{"formula": "V₅Mo", "sg": "C2/m", "xc": "r2SCAN+rVV10", "density of states within about 0.2 eV of the Fermi level [states/eV per atom]": 1.358}
{"formula": "TiV₃ZnAlC₂", "sg": "Cm", "xc": "MACE-MPA-0 (machine-learned potential)", "shear modulus (Hill average) [GPa]": 91.69, "Young's modulus (Hill average) [GPa]": 233.5, "highest zone-centre vibration of the computed cell [cm⁻¹]": 619.2, "energy of mixing from V4ZnAlC2 and Ti4ZnAlC2 in the P-6m2 structure [meV/atom]": 1.821, "Poisson's ratio (Hill average)": 0.273, "longitudinal speed of sound in a polycrystal [km/s]": 7.494}
{"formula": "PdSnSe₄", "sg": "P2₁/c", "xc": "HSE06", "remark": "doubtful: it includes the strain energy of another functional's geometry", "formation energy [eV/atom]": -0.20}
{"formula": "Pt₅Sn₂", "sg": "P4/mmm", "xc": "HSE06", "bulk modulus [GPa]": 195}
{"formula": "BaCaZn", "sg": "P4/nmm", "case": "(101)-oriented surface, 11.1 Å slab", "xc": "HSE06", "remark": "doubtful: it includes the strain energy of another functional's geometry", "surface energy [J/m2]": 0.54}
{"formula": "MgZnS₂", "sg": "Pnma", "xc": "LDA", "remark": "doubtful: it includes the strain energy of another functional's geometry", "formation energy [eV/atom]": -1.11}
{"formula": "Mo₃Co₅", "sg": "Cmmm", "xc": "optB88-vdW", "density of states within about 0.4 eV of the Fermi level [states/eV per atom]": 1.061}
{"formula": "Ta5Ge", "sg": "Cmmm", "xc": "OFR2", "calculated band gap [eV]": 0.00}
{"formula": "CsNaHgTe₂", "sg": "I-4m2", "case": "(100)-oriented surface, 4.8 Å slab", "xc": "GW (G0W0 from r2SCAN)", "calculated band gap [eV]": 3.11}
{"formula": "GaSeS", "sg": "P1", "case": "neutral vacant S site (3-fold site), 36-atom cell, μ_i = μ_i(pure element)", "xc": "HSE06", "remark": "doubtful: it includes the strain energy of another functional's geometry", "formation energy [eV]": 2.37}
{"formula": "PtNi₂", "sg": "I4₁/amd", "case": "(001)-oriented surface, 11.0 Å slab", "xc": "HSE06", "density of states within about 0.2 eV of the Fermi level [states/eV per atom]": 0.281, "spin polarisation near the Fermi level [%]": -34.44, "largest spin moment on one atom [μB]": 1.208}
{"formula": "Ti₃WZn₂", "sg": "P4/mmm", "case": "Ga replacing Zn, site fraction 1/8", "xc": "r2SCAN", "density of states within about 0.4 eV of the Fermi level [states/eV per atom]": 0.781}
{"formula": "SrCuPtGe₂", "sg": "I-4m2", "case": "(100)-oriented surface, 10.7 Å slab", "xc": "PBEsol", "remark": "doubtful", "density of states within about 0.2 eV of the Fermi level [states/eV per atom]": 0.468}
{"formula": "Y2Ir4Ge3Si", "sg": "P-4m2", "case": "neutral Ir vacancy (site 1 of 3), 30-atom cell, from the pure elements", "xc": "N12", "remark": "doubtful: it includes the strain energy of another functional's geometry", "formation energy [eV]": 2.02}
{"formula": "PdSe₆Br₂", "sg": "P-1", "case": "Te replacing Br, site fraction 1/6", "xc": "r2SCAN+D3(BJ)", "net spin moment of the cell [μB]": 1, "largest spin moment on one atom [μB]": 0.275}
{"formula": "trigermanium tetranitride", "sg": "I4₁/amd", "case": "Mo replacing Ge (6-fold site), site fraction 1/12", "xc": "PET-OMat-S+D3(BJ) (machine-learned potential)", "substitution energy [eV]": 1.07}
{"formula": "Rb4CuSi2O7", "sg": "P-1", "case": "neutral Rb vacancy (11-fold site), 28-atom cell", "xc": "HLE16", "net spin moment of the cell [μB]": 1.001, "largest spin moment on one atom [μB]": 0.221}
{"formula": "CdPbAsSb", "sg": "Cc", "xc": "SG4", "density of states within about 0.4 eV of the Fermi level [states/eV per atom]": 0.167}
{"formula": "aluminium diboride", "case": "(11-20)-oriented film, approximately 8 Å thick, with Cd on the outermost Al sites", "xc": "MS-PBEl", "work function [eV]": 4.17}
{"formula": "TiSi2-type RuAl₂", "case": "Hf replacing Al, site fraction 1/16", "xc": "HSE06", "remark": "doubtful: it includes the strain energy of another functional's geometry", "substitution energy [eV]": 1.82}
{"formula": "TiV₃", "sg": "P4/nmm", "case": "(100)-oriented surface, 4.5 Å slab", "xc": "PBEsol", "surface energy [J/m2]": 2.41}
{"formula": "CaCu₄P₂", "sg": "P2/m", "xc": "r2SCAN", "lattice constant a [Å]": 3.882, "lattice constant b [Å]": 3.880, "lattice constant c [Å]": 6.931, "density [g/cm³]": 5.912, "mean distance to the nearest neighbour [Å]": 2.416, "mean distance from Ca to its 20 nearest neighbours [Å]": 3.226}
{"formula": "InGaSeS", "sg": "Ima2", "xc": "SCAN", "remark": "doubtful: it includes the strain energy of another functional's geometry", "formation energy [eV/atom]": -0.59}
{"formula": "Sr₂CaWN₄", "sg": "Pmn2₁", "xc": "AM05", "calculated widest gap near the Fermi level [eV]": 2.215, "calculated gap between filled and empty levels [eV]": 2.215}